Computed values

When Ca2Fe6P5 [I4/mmm] is calculated with r2SCAN meta-GGA, the average net Bader charge per Ca atom is 1.45 e, the average net Bader charge per Fe atom is 0.47 e and the average net Bader charge per P atom is -1.14 e.

When GdMgFe2O6 [P1] is calculated with r²SCAN+U shifted to the HSE06 gap, the computed absorption onset energy minus bandgap is 0.23 eV, the photon energy hν at the 10 per micron onset of direct absorption is 1.72 eV, the 589 nm absorption coefficient due to k-conserving transitions is 23 per μm and the theoretical maximum power conversion efficiency of a 0.5 μm thick solar cell from direct absorption is 27.0 %.

When Ba2Mg15Al2 [R-3m] is calculated with r2SCAN meta-GGA, the average net Bader charge per Ba atom is 1.05 e and the average net Bader charge per Al atom is -1.64 e.

We ran r²SCAN+rVV10 on BaRuAs [P4/nmm] and found that its mean atoms-in-molecules (AIM) basin volume for Ba is 41.1 Å^3, its mean atoms-in-molecules (AIM) basin volume for Ru is 18.0 Å^3 and its mean atoms-in-molecules (AIM) basin volume for As is 26.4 Å^3.